Crystal & Symmetry & System & Method & Remark & Result \\
\hline
NbNiAl2 & I-4m2 & (100) surface, 5.7 Å film & DFT (PBEsol) & - & DOS within ~0.2 eV of E$_{F}$ 0.747 states/eV per atom \\
CuAl4 & R-3m & (11-20) surface, 11.2 Å film & DFT (PBEsol) & - & DOS within ~0.2 eV of E$_{F}$ 0.407 states/eV per atom \\
Bi$_{2}$AsTe(10$\bar{1}$0) slab & R$\bar{3}$m, no. 166 & 7.8 Å film & HSE06 hybrid DFT & doubtful & DOS within ~0.2 eV of E$_{F}$ 0.390 states/eV per atom \\
Co$_{2}$AsTe$_{2}$ & P6$_{3}$/mmc, no. 194 & 2D sheet, 4 layers & DFT-LDA & - & DOS within ~0.2 eV of E$_{F}$ 0.556 states/eV per atom \\
Ag$_{2}$AsSe$_{3}$ & Imm2, no. 44 & - & DFT-LDA & - & DOS within ~0.2 eV of E$_{F}$ 0.477 states/eV per atom \\
SrMgAu$_{2}$Ge$_{2}$(11$\bar{2}$0) slab & P$\bar{3}$m1, no. 164 & 11.1 Å film & HSE06 hybrid DFT & doubtful & DOS within ~0.2 eV of E$_{F}$ 0.360 states/eV per atom \\
Ti$_{6}$ZnAs$_{2}$(10$\bar{1}$0) slab & P$\bar{6}$2m, no. 189 & 5.9 Å film & DFT (PBEsol) & - & DOS within ~0.2 eV of E$_{F}$ 1.950 states/eV per atom \\
CaY2Te3 & Immm & (010) surface, 12.2 Å film & DFT (PBEsol) & - & DOS within ~0.2 eV of E$_{F}$ 0.520 states/eV per atom \\
Ba$_{2}$Pd$_{6}$GaAs & R$\bar{3}$m, no. 166 & - & vdW-DF3-opt2 & - & DOS within ~0.2 eV of E$_{F}$ 0.327 states/eV per atom \\
AgInBi & F-43m & - & PBEsol+D3(BJ) & doubtful & DOS within ~0.2 eV of E$_{F}$ 0.624 states/eV per atom; mean magnitude of the group velocity on the Fermi surface 8.039 10⁵ m/s \\
MgRh$_{2}$Al(110) slab & P4/mmm, no. 123 & 10.6 Å film & r2SCAN meta-GGA & - & DOS within ~0.2 eV of E$_{F}$ 0.362 states/eV per atom \\
MgLu$_{2}$Ge$_{2}$ & P4/mbm, no. 127 & - & HSE06 hybrid DFT & - & DOS within ~0.2 eV of E$_{F}$ 0.193 states/eV per atom \\